First-principles data

formula; case; theory; remark; smallest-magnitude principal component of A(²⁷Al) [MHz]; intermediate-magnitude principal value of the ²⁷Al hyperfine tensor [MHz]; ²⁷Al principal hyperfine constant Aii (largest in magnitude) [MHz]
w-AlN; Hf_{Al}–V_{N} center, charge -1, spin 1/2, about C1 symmetry, nucleus: Al with 3 N at 1.92 to 1.95 Å, 2.76 Å from the atom with the most spin; HSE06; the isotropic part lacks core polarization; -40.5; -46.7; -51.4